Computed values

Crystal, Space group, Case, lab value, Functional, Remark, Result
CsRbSnBr2Cl4, "I-4m2, no. 119", -, -, PBE, -, average volume per atom 35 Å³/atom
AlCu, "R-3m, no. 166", -, "AlCu (η2, C2/m): formation enthalpy = -39.9 kJ/mol", PBE, doubtful: it includes the strain energy of another functional's geometry, E_form -0.1 eV per atom
HfTiO4, Pc, "(010) surface, 9.9 Å film", -, LDA, -, E_vac − E_VBM 7.5 eV
defect chalcopyrite zinc gallium telluride, "I-4, no. 82", -, -, PET-OMAD-S (machine-learned potential), -, E_form -0.3 eV per atom